Computed values

Task: estimate the CCSD(T)//ωB97X-D3(BJ) result for electron-impact cracking of NiClBr gas to NiBr⁺ + Cl + 2e⁻ (remark: not checked against measurements; a ground state's spin is unsure).
Answer: E_th (thermochemical, 0 K) 12.83 eV

Task: estimate the rev-vdW-DF2 result for the surface reaction TiCpCl3(ads) + AlI₃(ads) → TiCpCl2(ads) + AlClI₃(ads) on Al-terminated Al₃Ti(110) (remark: this method puts whole depositions too far uphill; a bond is so stretched that an adsorbate may be little more than its pieces).
Answer: reaction energy with each species adsorbed separately -0.27 eV

Task: estimate the rev-vdW-DF2 result for the reaction HCO* → CH* + O* on Mo(110) precovered with 10.7 O per nm² (1.12 nm² cell) (remark: the layer has a lower arrangement that the search missed; the barrier may be far too high, as the path may not begin at the reactant's lowest pose).
Answer: d_TS(C-O), breaking bond 1.74 angstrom, abs(ν_imag) at the TS, rigid slab 527 1/cm, net atomic Bader charges summed over the adsorbate in the transition state -1.29 e and ZPE correction to E_a,fwd -0.04 eV

Task: estimate the TASK on r2SCAN geometries result for SiGe (space group F-43m) doped with 2.2×10²⁰ cm⁻³ Ga occupying 0.926% of the Ge sublattice (ordered-alloy model without spin-orbit coupling, periodic arrangement of neutral dopant atoms, undoped bulk r2SCAN cell dimensions) (remark: the same calculation in HSE06 missed its lab check).
Answer: hole optical effective mass 0.266 m₀ and unscreened plasma frequency 1.06 eV

Task: estimate the r2SCAN+rVV10 result for the etch step *Ga + *NH2 + HF(g) → *Ga-F + NH3(g) (HF turning NH2 into NH3) on GaN(0001) with NH₂ (θ = 0.75) and NH₃ (θ = 0.25) coadsorbed on separate surface Ga atoms (surface area of 1.05 nm² per cell) (remark: the polar slab has an unscreened field; the saddle covers only a later part of the step).
Answer: ZPE correction to E_a, referenced to the start of the path 0.04 eV and ZPE(TS) − ZPE(separated reactants) 0.18 eV

Q: What does optB88-vdW//rev-vdW-DF2 give for CH₂OH* dissociation into CH₂* and OH* on the Al/Ir-terminated IrAl(110) surface (remark: the same calculation in rev-vdW-DF2 missed its lab check)?
A: The activation energy (E_a) relative to the adsorbed reactant state is 0.42 eV.

Q: What does r²SCAN give for tantalum(III) nitride (space group P6̄m2, no. 187) (WC-type, [21̄1̄0] tension under a constant hydrostatic pressure of 4 GPa, other stress components relaxed, stress and strain relative to the hydrostatic state)?
A: The true stress at 15% elongation is 59.9 GPa, the true stress at 17.5% elongation is 64.5 GPa, the true stress at 20% elongation is 67.6 GPa, the true stress at 22.5% elongation is 69.0 GPa, the true stress at 25% elongation is 69.1 GPa and the true stress at 27.5% elongation is 67.1 GPa.

Task: estimate the r²SCAN result for Ga on Si's site next to interstitial H in alpha-quartz SiO2 (space group P3221) (charge 0, atom: Ga with 4 O at 1.77 to 1.99 Å, part of the defect).
Answer: ground-state q_Bader(Ga) 1.99 e